Fr2UI6 [Fm-3m] by r²SCAN+U → density of states effective mass for electrons 7.8 m_0, effective density of states in the conduction band at 300 K 5.5e+20 cm^-3, E(next same-spin CB) − E(lowest CB) 0.00 eV, effective hole mass 4.0 m_0, m*_DOS,h 4.5 m_0, hole effective density of states (Nv) at 300 K 2.4e+20 cm^-3
Ho3NSe3 [C2/c, No. 15] by DFT-r2SCAN → density of states effective mass for electrons 0.55 m_0, effective density of states in the conduction band at 300 K 1e+19 cm^-3, E_CB2 − E_CB1 0.22 eV, effective hole mass 0.63 m_0, m*_DOS,h 0.68 m_0, hole effective density of states (Nv) at 300 K 1.4e+19 cm^-3
neptunyl difluoride [R-3m, No. 166] by r²SCAN+rVV10 → density of states effective mass for electrons 45 m_0, effective density of states in the conduction band at 300 K 7.5e+21 cm^-3, E(next same-spin CB) − E(lowest CB) 0.00 eV, m*_DOS,h 23 m_0, hole effective density of states (Nv) at 300 K 2.7e+21 cm^-3, valence-band separation Ev1 − Ev2 within the VBM spin channel 0.00 eV
BiInAl2S6 [C2/c] by DFT-r2SCAN → density of states effective mass for electrons 1.5 m_0, effective density of states in the conduction band at 300 K 4.4e+19 cm^-3, E_CB2 − E_CB1 0.60 eV, effective hole mass 1.2 m_0, m*_DOS,h 1.3 m_0, hole effective density of states (Nv) at 300 K 3.9e+19 cm^-3
SnRb6Cl8 [R-3, No. 148] by r²SCAN+rVV10 → density of states effective mass for electrons 6.4 m_0, effective density of states in the conduction band at 300 K 4e+20 cm^-3, E_CB2 − E_CB1 0.06 eV, effective hole mass 23 m_0, m*_DOS,h 9.5 m_0, hole effective density of states (Nv) at 300 K 7.4e+20 cm^-3
C15H15NO2 [P-1, No. 2] by r²SCAN+rVV10 → density of states effective mass for electrons 5.1 m_0, effective density of states in the conduction band at 300 K 2.9e+20 cm^-3, E_CB2 − E_CB1 0.12 eV, effective hole mass 14 m_0, m*_DOS,h 10 m_0, hole effective density of states (Nv) at 300 K 8.2e+20 cm^-3
Cd2CoF6 [P42/mnm] by r²SCAN+U → density of states effective mass for electrons 0.48 m_0, effective density of states in the conduction band at 300 K 8.3e+18 cm^-3, E(next same-spin CB) − E(lowest CB) 1.39 eV, m*_DOS,h 27 m_0, hole effective density of states (Nv) at 300 K 3.6e+21 cm^-3, valence-band separation Ev1 − Ev2 within the VBM spin channel 0.00 eV
CdCu2SiTe2Se2 [Fmm2, No. 42] by r²SCAN+rVV10 → density of states effective mass for electrons 0.15 m_0, effective density of states in the conduction band at 300 K 1.5e+18 cm^-3, E_CB2 − E_CB1 1.09 eV, effective hole mass 0.55 m_0, m*_DOS,h 0.93 m_0, hole effective density of states (Nv) at 300 K 2.3e+19 cm^-3
Al2CS [I-42d, No. 122] by DFT-r2SCAN → density of states effective mass for electrons 0.34 m_0, effective density of states in the conduction band at 300 K 5.1e+18 cm^-3, E_CB2 − E_CB1 1.83 eV, effective hole mass 0.85 m_0, m*_DOS,h 3.0 m_0, hole effective density of states (Nv) at 300 K 1.3e+20 cm^-3
C2H10ClN2O2P [P21, No. 4] by r²SCAN+rVV10 → density of states effective mass for electrons 2.5 m_0, effective density of states in the conduction band at 300 K 1e+20 cm^-3, E_CB2 − E_CB1 0.39 eV, effective hole mass 4.2 m_0, m*_DOS,h 9.6 m_0, hole effective density of states (Nv) at 300 K 7.5e+20 cm^-3
calcium tantalum oxynitride [Pmc21, No. 26] by DFT-r2SCAN → density of states effective mass for electrons 0.83 m_0, effective density of states in the conduction band at 300 K 1.9e+19 cm^-3, E_CB2 − E_CB1 0.14 eV, effective hole mass 1.0 m_0, m*_DOS,h 4.4 m_0, hole effective density of states (Nv) at 300 K 2.3e+20 cm^-3
lithium permanganate [Cmcm, No. 63] by DFT-r2SCAN → density of states effective mass for electrons 1.7 m_0, effective density of states in the conduction band at 300 K 5.3e+19 cm^-3, E_CB2 − E_CB1 0.35 eV, effective hole mass 2.6 m_0, m*_DOS,h 3.4 m_0, hole effective density of states (Nv) at 300 K 1.6e+20 cm^-3
Mg6Bi3Sb [Cmc21] by r²SCAN+rVV10 → density of states effective mass for electrons 0.28 m_0, effective density of states in the conduction band at 300 K 3.7e+18 cm^-3, E_CB2 − E_CB1 0.00 eV, effective hole mass 0.54 m_0, m*_DOS,h 0.63 m_0, hole effective density of states (Nv) at 300 K 1.3e+19 cm^-3
Ag3OF [P21/c, No. 14] by DFT-r2SCAN → density of states effective mass for electrons 1.4 m_0, effective density of states in the conduction band at 300 K 4.2e+19 cm^-3, E_CB2 − E_CB1 0.43 eV, effective hole mass 1.2 m_0, m*_DOS,h 3.3 m_0, hole effective density of states (Nv) at 300 K 1.5e+20 cm^-3
SmK3Si2O7 [P63/mcm, No. 193] by DFT-r2SCAN → density of states effective mass for electrons 0.58 m_0, effective density of states in the conduction band at 300 K 1.1e+19 cm^-3, E_CB2 − E_CB1 0.50 eV, effective hole mass 2.4 m_0, m*_DOS,h 2.7 m_0, hole effective density of states (Nv) at 300 K 1.1e+20 cm^-3
C17H15NO4S [P-1, No. 2] by r²SCAN+rVV10 → density of states effective mass for electrons 6.7 m_0, effective density of states in the conduction band at 300 K 4.3e+20 cm^-3, E_CB2 − E_CB1 0.02 eV, effective hole mass 17 m_0, m*_DOS,h 11 m_0, hole effective density of states (Nv) at 300 K 9.3e+20 cm^-3
Rb3SrZn2F9 [P-3m1] by DFT-r2SCAN → density of states effective mass for electrons 0.50 m_0, effective density of states in the conduction band at 300 K 8.8e+18 cm^-3, E_CB2 − E_CB1 2.66 eV, effective hole mass 2.5 m_0, m*_DOS,h 12 m_0, hole effective density of states (Nv) at 300 K 1.1e+21 cm^-3
Ta2Se3S6 [P-1, No. 2] by r²SCAN+rVV10 → density of states effective mass for electrons 1.8 m_0, effective density of states in the conduction band at 300 K 6e+19 cm^-3, E_CB2 − E_CB1 0.03 eV, effective hole mass 1.6 m_0, m*_DOS,h 2.9 m_0, hole effective density of states (Nv) at 300 K 1.2e+20 cm^-3
CsNiF3 [R-3m] by r²SCAN+U → density of states effective mass for electrons 23 m_0, effective density of states in the conduction band at 300 K 2.7e+21 cm^-3, E(next same-spin CB) − E(lowest CB) 0.00 eV, m*_DOS,h 21 m_0, hole effective density of states (Nv) at 300 K 2.4e+21 cm^-3, valence-band separation Ev1 − Ev2 within the VBM spin channel 0.00 eV
FeCaOSe [Pnma, No. 62] by DFT-r2SCAN → density of states effective mass for electrons 5.2 m_0, effective density of states in the conduction band at 300 K 3e+20 cm^-3, E(next same-spin CB) − E(lowest CB) 0.00 eV, effective hole mass 35 m_0, m*_DOS,h 28 m_0, hole effective density of states (Nv) at 300 K 3.7e+21 cm^-3
KZnBH4Cl2 [P21/m, No. 11] by DFT-r2SCAN → density of states effective mass for electrons 0.64 m_0, effective density of states in the conduction band at 300 K 1.3e+19 cm^-3, E_CB2 − E_CB1 0.30 eV, effective hole mass 5.0 m_0, m*_DOS,h 8.8 m_0, hole effective density of states (Nv) at 300 K 6.6e+20 cm^-3
Al2Na2TeS3 [C2, No. 5] by r²SCAN+rVV10 → density of states effective mass for electrons 0.34 m_0, effective density of states in the conduction band at 300 K 4.9e+18 cm^-3, E_CB2 − E_CB1 0.30 eV, effective hole mass 2.2 m_0, m*_DOS,h 4.6 m_0, hole effective density of states (Nv) at 300 K 2.5e+20 cm^-3
CaVTeO6 [P-31c] by DFT-r2SCAN → density of states effective mass for electrons 9.1 m_0, effective density of states in the conduction band at 300 K 6.9e+20 cm^-3, E(next same-spin CB) − E(lowest CB) 0.00 eV, effective hole mass 16 m_0, m*_DOS,h 11 m_0, hole effective density of states (Nv) at 300 K 9.2e+20 cm^-3
AcMgH5 [Cmcm] by DFT-r2SCAN → density of states effective mass for electrons 0.62 m_0, effective density of states in the conduction band at 300 K 1.2e+19 cm^-3, E_CB2 − E_CB1 1.14 eV, effective hole mass 0.94 m_0, m*_DOS,h 2.6 m_0, hole effective density of states (Nv) at 300 K 1.1e+20 cm^-3